TaCrTe4, sheet; WC; DOS within ~0.2 eV of EF: 0.353 states/eV per atom; spin polarization near the Fermi level: -32.17 %; highest spin magnetic moment among all atomic sites: 2.497 μ_B
GeSi2O6 [C222], +1% uniaxial strain along [010]; PBE; lattice parameter a: 5.192 Å; lattice constant b: 9.233 Å; c-axis lattice parameter: 5.693 Å; crystal density: 2.736 g/cm^3; mean NN distance: 1.648 Å; minimum first-shell distance around O: 1.630 Å
MoNbN2 [P-6m2]; PBEsol; average volume per atom: 10 A^3/atom
Bi2Cd3Pd3 [Pm]; revTPSS; electronic DOS g(EF): 0.438 states/eV per atom
FeKSe2 [C2/c], -1% biaxial strain in the (001) plane; PBEsol; average volume per atom: 25 A^3/atom
VNb3O8 [C222]; WC; DOS within ~0.4 eV of EF: 0.303 states/eV per atom; spin polarization near the Fermi level: -10.91 %; highest spin magnetic moment among all atomic sites: 0.877 μ_B
Hg2Cd3S2Te3 [Cm], -1.5% biaxial strain in the (001) plane; Stillinger-Weber (force field); elastic strain energy: 2.980 meV/atom; mean in-plane stress (negative in compression): -1.064 GPa
CaGe [Cmcm]; PET-OMat-S (machine-learned potential) (remark: without LO-TO splitting); highest Γ-point phonon frequency: 217 1/cm
NiCoRuSi6 [P3m1], -1.5% biaxial strain in the (0001) plane; LDA (remark: doubtful); elastic strain energy: 5.299 meV/atom; mean in-plane stress (negative in compression): -2.527 GPa
Ta2LuYO8 [C2], +2% uniaxial strain along [010]; r²SCAN; hole effective mass (harmonic mean over directions): 1.853 mₑ; elastic strain energy: 2.851 meV/atom; stress along the uniaxial loading direction (positive for tension): 4.041 GPa
Ca2H3PO6 [P-62m]; r²SCAN; conduction-band effective mass: 0.59 mₑ
Cu6TeSe5 [P3m1], -2% biaxial strain in the (0001) plane; PBE; lattice parameter a: 3.960 Å; c-axis lattice parameter: 18.12 Å; crystal density: 6.098 g/cm^3; mean NN distance: 2.405 Å; minimum first-shell distance around Cu: 2.375 Å; distance from copper to the furthest atom in its first coordination sphere: 2.534 Å
Ta2Si4C5 [R-3m]; LDA; DOS within ~0.4 eV of EF: 0.183 states/eV per atom
WZrO5 [I4mm]; PBEsol (remark: doubtful: it includes the strain energy of another functional's geometry); formation energy per atom: -2.6 eV/atom
NaH2N [I-4]; r²SCAN (remark: doubtful: it includes the strain energy of another functional's geometry); formation energy per atom: -0.4 eV/atom [measured: NaH2N (rhombic, Fddd): formation enthalpy = -124 kJ/mol (298 K)]
1T-zirconium diselenide, on the lattice of SnSe2; PBE+D3(BJ); Voigt–Reuss–Hill shear modulus: 23.66 GPa; Hill Young's modulus EH: 55.99 GPa; elastic stiffness constant C11: 95.86 GPa; elastic stiffness constant C12: 15.27 GPa; elastic stiffness constant C13: 7.06 GPa
SnInAu [P3m1]; PBE; DOS within ~0.2 eV of EF: 0.431 states/eV per atom; Fermi velocity averaged over the Fermi surface: 10.80 10⁵ m/s
ZnI2 [P42/nmc]; rVV10; Voigt–Reuss–Hill shear modulus: 8.85 GPa; Hill Young's modulus EH: 22.95 GPa; elastic stiffness constant C11: 47.17 GPa; elastic stiffness constant C12: 4.35 GPa; elastic stiffness constant C13: 12.43 GPa
MoHfSTe3 [P3m1]; rev-vdW-DF2; formation energy per atom: -0.7 eV/atom
ice XI (water); LDA; calculated smallest direct gap: 5.681 eV [measured: H2O (ice, P63/mmc): optical gap = 7.4 eV (ultraviolet absorption edge)]
δ-hafnium nitride; revTPSS; elastic stiffness constant C44: 116.4 GPa; Poisson's ratio (Hill): 0.258; longitudinal acoustic velocity (polycrystalline average): 6.010 km/s; transverse sound velocity vt of the polycrystalline aggregate: 3.430 km/s; elastic-constant Debye temperature TD: 503.1 K [measured: C44 = 150 GPa (rock salt), Poisson's ratio = 0.25 (cubic), Debye temperature = 421 K (B1, calorimetric, computed per mole of metal atoms, not per mole of all atoms, low-temperature specific heat)]
chalcopyrite magnesium silicon arsenide; PBEsol (remark: doubtful); mean clamped-ion dielectric constant: 10.33; n_avg (long-wavelength limit, mean over directions): 3.213
Al4AsN3 [P-43m]; MACE-MPA-0+D3(BJ) (machine-learned potential); average volume per atom: 13 A^3/atom
AlPtMo6 [Pm-3], +1.6% biaxial strain in the (110) plane; PBEsol (remark: doubtful); DOS within ~0.2 eV of EF: 0.626 states/eV per atom
beta-silicon nitride [P6_3/m], -1% biaxial strain in the (10-10) plane; PBE; calculated bandgap: 4.4 eV [measured: unstrained Si3N4 (amorphous): band gap = 5.0 eV (stoichiometric)]
Cu2AgF4 [Cmmm]; PBEsol; DOS within ~0.2 eV of EF: 0.568 states/eV per atom; spin polarization near the Fermi level: -92.80 %; highest spin magnetic moment among all atomic sites: 0.403 μ_B
ordered Sn0.25Si0.75C [P-43m], +1% uniaxial strain along [111]; PET-MAD-S 1.6 (machine-learned potential) (remark: without LO-TO splitting); highest Γ-point phonon frequency: 825 1/cm
ordered TiTe1.5S0.5, sheet; PBEsol; mean NN distance: 2.572 Å; z_max − z_min of the atomic positions: 3.798 Å; lattice parameter a: 3.397 Å; lattice constant b: 6.270 Å; ⟨dNN⟩ (Ti site, 6-fold coordination): 2.683 Å
ordered In0.5Al0.5P [R3m], on the lattice of GaAlP2; r²SCAN; conduction-band effective mass: 0.33 mₑ
FeNi [R-3m]; PBE (remark: doubtful: it includes the strain energy of another functional's geometry); energy relative to the CsCl-type phase: -77.06 meV/atom
AlGa5Se6, sheet; HSE06@PBE (remark: doubtful); VBM depth below vacuum: 6.2 eV
CrLa2CaO6 [R-3]; LAK; magnetic moment: 0.2 μB per atom